rev-vdW-DF2//r2SCAN+rVV10 run on methylated amorphous SiO2 (a model of SiOCH), with 2.8 Si-CH3 and 1.4 OH per nm², carrying the product of O-H* + CoCp2 → O-Co(C5H5)* + CpH, reaction Co(C5H5)* + H2 → CoH(C5H5)* + H* (with that H on an atom that held the fragment), 1.45 nm² cell (remark: not checked against measurements; one patch of a glass that a learned potential made; the precursor's own reaction is doubtful; the slab may have a lower form) finished: ΔE_r for forming the adsorbed products from the non-interacting reactants, with the surface annealed = -0.13 eV
optB88-vdW//r2SCAN+rVV10 run on TiN (100), bare, reaction Ru(tmm)(CO)3 → Ru(tmm)(CO)2* + CO* (Ru(tmm)(CO)3 = tricarbonyl(trimethylenemethane)ruthenium) at a full inhibitor layer of 1-octanethiol (bound by OctSH → C8H17S* + ½ H2; 5.6 per nm²), less one molecule per cell,, 1.78 nm² cell (remark: not checked against measurements; a higher saddle may lie on the way; from a constrained structure, not a true saddle; its electronic state is in doubt; the reference layer relaxed to a lower form) finished: reaction barrier from the adsorbed state = 2.68 eV
transition-state theory on r2SCAN+rVV10 run on clean Ru(0001) surface, reaction Ru(acac)2(CO)2 → Ru(acac)2(CO)* + CO* (Ru(acac)2(CO)2 = bis(acetylacetonato)dicarbonylruthenium) at a full inhibitor layer of acetylacetone (enol) (bound by Hacac → C5H7O2* + ½ H2; 2.5 per nm²), less one molecule per cell,, 1.57 nm² cell, gas at 10 Pa (remark: not checked against measurements; the product can fall back, so it assumes a further step that takes 1 s; with estimated vibrations) finished: log10 of the site-normalised net rate (s⁻¹) at 150 °C, parallel reactions not considered = -3.1, log10 of the site-normalised net rate (s⁻¹) at 250 °C, parallel reactions not considered = -2.4, log10 of the site-normalised net rate (s⁻¹) at 350 °C, parallel reactions not considered = -2.0
HSE06-D3(BJ)//r2SCAN+rVV10 run on a-HfO2 with a surface OH coverage of 6.7 per nm², reaction O-H* + HfCp(OMe)3 → O-Hf(C5H5)(OMe)2* + MeOH (HfCp(OMe)3 = (cyclopentadienyl)trimethoxohafnium) at a full inhibitor layer of acetic acid (bound by AcOH + OH* → C2H3O2* + H2O; 6.7 per nm²), less one molecule per cell,, 1.19 nm² cell (remark: not checked against measurements; a spectator ligand has slipped on or left its metal; an unconfirmed saddle; one patch of a glass that a learned potential made; other bonds change too) finished: E_TS − E(separated reactants) = 0.07 eV, reaction barrier from the adsorbed state = 0.90 eV, ΔE‡ shift of the TS level by the inhibitor (inhibited − uninhibited, best site on each) = 2.00 eV
transition-state theory on r2SCAN+rVV10 run on wurtzite CoO(0001) with 5.7 bridging OH per nm² (a model of cobalt's native oxide), reaction O-H* + Ru(EtCp)2 → O-Ru(EtCp)* + EtCpH (Ru(EtCp)2 = bis(ethylcyclopentadienyl)ruthenium) at a full inhibitor layer of (dimethylamino)trimethylsilane (bound by SiMe3(NMe2) + H* → SiC3H9* + C2H7N; 2.8 per nm²), less one molecule per cell,, 1.40 nm² cell, gas at 10 Pa (remark: not checked against measurements; with estimated vibrations) finished: log10 of the site-normalised net rate (s⁻¹) at 150 °C, parallel reactions not considered = -20.5, log10 of the site-normalised net rate (s⁻¹) at 250 °C, parallel reactions not considered = -16.8, log10 of the site-normalised net rate (s⁻¹) at 350 °C, parallel reactions not considered = -14.2
optB88-vdW//r2SCAN+rVV10 run on clean Cu(111) surface, reaction [C6H6N]* + AlEt3 → Et* + [C6H6N]AlEt2 (AlEt3 = triethylaluminium) at a full inhibitor layer of aniline (bound by aniline → C6H6N* + ½ H2; 5.4 per nm²), less one molecule per cell,, 1.48 nm² cell (remark: not checked against measurements; a lower path may exist; from a constrained structure, not a true saddle) finished: E_TS − E(separated reactants) = 1.78 eV, reaction barrier from the adsorbed state = 2.67 eV
optB88-vdW//r2SCAN+rVV10 run on a-Al2O3 with a surface OH coverage of 7.2 per nm², reaction O-H* + AsH3 → O-AsH2* + H2 (with that O pulled off the surface in the product's settled form, so that the unit has no bond to the surface), 1.11 nm² cell (remark: not checked against measurements; a product has no bond to the surface, and might desorb; includes a surface proton's move; one patch of a glass that a learned potential made; the slab has a lower form) finished: reaction energy before product desorption, relative to the separated reactants = 0.15 eV, reaction energy between isolated reactants and isolated products = 0.29 eV, reaction energy from the separated reactants to the separated products, with the surface annealed = -0.07 eV, byproduct desorption energy, E_des = 0.14 eV
transition-state theory on HSE06-D3(BJ)//r2SCAN+rVV10 run on amorphous Ta2O5 surface with an OH density of 4.7 nm⁻² and chemisorbed O-Ru(EtCp)* formed when Ru(EtCp)(NC4H4) reacts at O-H* and releases pyrrole, reaction Ru(EtCp)* + H2 → RuH(EtCp)* + H* (with that H on an atom that held the fragment), 1.27 nm² cell, gas at 10 Pa (remark: not checked against measurements; one patch of a glass that a learned potential made; the slab has a lower form; with estimated vibrations) finished: log10 of the forward rate constant from the adsorbed state (s⁻¹) at 250 °C = 0.4
rev-vdW-DF2//r2SCAN+rVV10 run on θ-TaN(0001), with a full layer of NH in the places of the next N, reaction N-H* + Hf(NMe2)4 → N-Hf(NMe2)3* + HNMe2 (Hf(NMe2)4 = tetrakis(dimethylamido)hafnium), 0.89 nm² cell (remark: not checked against measurements; its electronic state is in doubt) finished: reaction energy between isolated reactants and isolated products = -0.71 eV, reaction energy from the separated reactants to the separated products, with the surface annealed = -0.99 eV
optB88-vdW//r2SCAN+rVV10 run on clean W(110) surface, reaction Mo(PhEt)2 → C16H19Mo* + H* (by C-H scission; Mo(PhEt)2 = bis(ethylbenzene)molybdenum) at a full inhibitor layer of butanethiol (bound by BuSH → C4H9S* + ½ H2; 6.1 per nm²), less one molecule per cell,, 1.48 nm² cell (remark: not checked against measurements; a structure isn't fully relaxed; the reference layer relaxed to a lower form) finished: reaction energy before product desorption, relative to the separated reactants = 0.72 eV
r2SCAN+rVV10 run on amorphous RuO2 film on Ru(0001) bearing 3.8 OH/nm² (model of the native oxide on Ru), reaction RuCpEt(CO)2 → Ru(C5H5)Et(CO)* + CO* (RuCpEt(CO)2 = dicarbonyl(cyclopentadienyl)(ethyl)ruthenium), 1.57 nm² cell (remark: this method missed its lab check on barriers; one patch of a glass that a learned potential made) finished: reaction barrier from the adsorbed state = 1.25 eV, E_TS − E(separated reactants) = 0.13 eV
transition-state theory on HSE06-D3(BJ)//r2SCAN+rVV10 run on Si(100)-(2×1), with one H on each dimer atom, H2 adsorbed on a full inhibitor layer of butylphosphonic acid (bound by BuPO3H2 + H* → PC4H10O3* + H2; 5.1 per nm²), 1.18 nm² cell (remark: r2SCAN+rVV10 missed its lab check on layers' densities and losses) finished: log10 of the first-order rate constant for molecular desorption in s⁻¹ at 150 °C = 12.2, log10 of the first-order rate constant for molecular desorption in s⁻¹ at 250 °C = 12.2, log10 of the first-order rate constant for molecular desorption in s⁻¹ at 350 °C = 12.2, log10 of the first-order rate constant for molecular desorption in s⁻¹ at 450 °C = 12.1